Calculated properties

We ran PBE0-D3(BJ)//ωB97X-D3(BJ) on gaseous MnCp(CO)(PH3) (name: carbonyl(cyclopentadienyl)(phosphine)manganese) (remark: not checked against measurements) and found that its VDE (anion) is 0.84 eV.
We ran r²SCAN+rVV10 on the polar Pca2₁ phase of Hf0.75Zr0.25O2 with 6.25 cat.% Ge (zero stress, one Hf23Zr7Ge2O64 special quasirandom structure (SQS)) and found that its ⟨ε^S⟩, static relative permittivity is 23.4, its low-frequency dielectric constant along [100], the long axis, at constant strain is 19.0, its clamped static relative permittivity along b is 25.9 and its static dielectric constant along the polar c axis at fixed strain is 25.3.
We ran r2SCAN meta-GGA on an In atom (bonded to 5 O and 1 H; to 6 O without the defect; 2.06 Å from the defect) at an O vacancy holding one H (charge -1; as H on metal; the missing O was bonded to 2 In and 2 Zn; nearest metals Zn at 1.9 Å, In at 2.1 Å, Zn at 2.4 Å, In at 2.5 Å and Zn at 2.9 Å) in amorphous indium-zinc oxide (1:2 In:Zn) (remark: such values missed their lab check, which had only other elements; a learned potential made the glass; it may ionize in a larger cell; metals trap two of the electrons, and in HSE06 such forms are almost never as stable as charge +1; includes a lasting rearrangement of the glass; the sign means little, as η is near 1) and found that its quadrupole coupling constant C_Q of ¹¹⁵In is 152 MHz and its quadrupolar asymmetry parameter ηQ is 0.90.
When Al(EtCp)I adsorbed on Al-terminated NiAl(100) is calculated with optB88-vdW//rev-vdW-DF2 (remark: the same calculation in rev-vdW-DF2 missed its lab check; an adsorbate's ring lies on the surface, and has nearly left its metal), the formation energy ΔEf with respect to solid aluminum and gaseous CH4, HI and H2 is 3.09 eV.
We ran r²SCAN with semicore states on an O atom (bonded to 1 In and 2 Ga at 1.84 to 2.18 Å) in amorphous indium-gallium oxide (1:5 In:Ga) (quenched sample no. 3, free of defects) (remark: such values missed their lab check; a learned potential made the glass) and found that its ¹⁷O NMR quadrupolar coupling parameter C_Q is -5.59 MHz.
When the recoil ejection of RuCl from the surface of Cl/Ru(0001) at a coverage of 7.9 atoms/nm² (kick along the outward normal to the group fragment of 1 Ru and 1 Cl as a whole with ligands that it shared with its neighbours, which has 9 Ru-Ru, 2 Ru-Cl and 2 Cl-Ru bonds to the surface and whose Ru lies 2.09 Å below the highest atom, 0.76 nm² cell at 0 K) is calculated with r2SCAN meta-GGA (remark: this method missed its lab check on differences between elements' cohesive energies), the frozen-atom removal energy (to take neutral fragment of 1 Ru and 1 Cl far away with every atom frozen) is 8.03 eV.
When a free-standing (-111) slab of monoclinic (P21/c) ZrO2 with 6 cation layers (H2O-covered faces (2 per face), doped with 2 La on Zr sites and 1 O vacancy per 44 Å² cell, dopants at the film center) is calculated with r²SCAN+rVV10 (remark: not checked against measurements; sensitive to the arrangement of H), the magnitude of the dopant-induced change in the vacuum potential step across the slab is 0.32 eV.
When Si_2O≡Si dangling bond near the Si(001)/Al2O3 interface (0.6 Å into the Si from interface 2, the lower (001) face of Si against Al2O3, total charge 0, reaction: Si• + HCl → Si-Cl + H) is calculated with RPBE (remark: one path at one site in one model; an end point may not be fully relaxed; not checked against measurements), the reaction energy at infinite separation of reactants and products is 1.00 eV.
We ran r2SCAN meta-GGA on an O atom (bonded to 3 Hf at 2.01 to 2.22 Å; 2.5 Å from the defect's centre; 4.9 Å into the monoclinic HfO2(001) from the electrode's outer plane) at F on O's site (2.7 Å into the monoclinic HfO2(001) from the electrode's outer plane) in a stack of monoclinic HfO2(001) film with Ti3AlC(001) top and bottom electrodes (remark: one small model of the interface; atoms move off their sites; the stack's own moments are left out) and found that its q_Bader(O) in the ground state is -1.33 e and its increase in electron population on the core-hole atom from states within about 1 eV of the Fermi energy is 0.00.
We ran rev-vdW-DF2 on AlH3(N(CH3)3) adsorbed on Al-terminated Al3Ti(110) precovered with 3.6 CH3CH(CH3)O per nm² (in-plane cell area 1.4 nm²) (remark: the layer rearranges into a higher form than its reference, and a lower one may exist) and found that its shortest Al(adsorbate)–Al(surface) bond length is 2.58 angstrom, its shortest Al–Ti bond length between adsorbate and surface is 2.73 angstrom, its shortest H–Ti bond length between adsorbate and surface is 1.84 angstrom, its shortest H–Al bond length between adsorbate and surface is 1.77 angstrom, its length of the Al–N bond in the adsorbed state is 2.15 angstrom and its length of the C–N bond in the adsorbed state is 1.48 angstrom.
We ran CCSD(T)//ωB97X-D3(BJ) on the gas-phase reaction In(CH3)3 + CH3CH2OH → In(CH3CH2O)(CH3)2 + CH4 (remark: the same calculation in ωB97M-V missed its lab check on activation energies; its basis overbinds saddles with such heavy atoms, so the barrier is probably too low) and found that its enthalpy of the singlet transition state relative to the separated reactants at 298 K is 23.8 kJ/mol.
When a Co atom (in C6H5CoO; bonded to 6 C, and to 2 Pt of the surface) of the adsorbed product of the step CoCp(CO)2 → Co(C5H5)(CO)* + CO* on Pt(111) (clean surface) (coverage 0.94 × 10¹⁴ cm⁻²) is calculated with r²SCAN+rVV10 (remark: not fully relaxed in its magnetic state; the product may have lower forms), the distance from Co to its nearest bonded C neighbour is 1.87 angstrom, the maximum bond distance r_max(Co–C) is 2.11 angstrom, the minimum adsorbate–substrate bond length d(Co–Pt) is 2.49 angstrom, the Co-Pt bond length to surface (max) is 2.64 angstrom and the Δz above the uppermost heavy atom of the adsorbate-free surface is 2.1 angstrom.
We ran DFT (PBEsol) on the band of the C-H stretch of CH2 bonded to C and N (the higher in wavenumber of 2 such; one mode per cell) at the reacting site after the step O-H* + Hf(NEtMe)4 → O-Hf(NEtMe)3* + HNEtMe on Ge(100)-(2×1), with one OH and one H on each dimer, and every OH on the same side of the row (1.3 nm² cell) (remark: not checked against measurements; the product may have lower forms) and found that its out-of-plane IR intensity per cell is 1.3 km/mol.
When the reaction SiCl* → Cl* + Si* on Si-terminated NbSi2(10-12) precovered with 3.9 N per nm² (in-plane cell area 1.53 nm²) is calculated with r²SCAN+rVV10//rev-vdW-DF2 (remark: not checked against measurements; the surface itself rearranges; the layer rearranges into a lower form than its reference; the layer has a lower arrangement that the search missed; the search may have missed a lower arrangement of the layer), the ΔrE for separately adsorbed species is 0.09 eV.
We ran BEEF-vdW on rescaled rev-vdW-DF2 geometries on inward hydrogen diffusion at TaSi2(10-12) (Si-terminated) (9.8 at./nm² of adsorbed H (10 per simulation cell), surface-to-subsurface migration of the weakest-bound atom between its most stable sites, final depth up to 2.15 Å, others as surface spectators) (remark: not checked against measurements; metastable, as a structure with another adatom moved lies lower) and found that its overall ΔE‡ (no ZPE correction) is 1.22 eV.
When iodine trapped by the silicon vacancy in IrSi in #62 is calculated with r²SCAN+rVV10 on rescaled r²SCAN geometries (remark: not checked against measurements; the lowest interstitial has a host atom off its site, which may take a high barrier to reach; the small cell strains the interstitial, raising its energy), the common logarithm of the vacancy content per matrix atom that puts half of the I in I–vacancy complexes at 100 °C is -72.9, the common logarithm of the vacancy content per matrix atom that puts half of the I in I–vacancy complexes at 400 °C is -40.3 and the common logarithm of the vacancy content per matrix atom that puts half of the I in I–vacancy complexes at 800 °C is -25.1.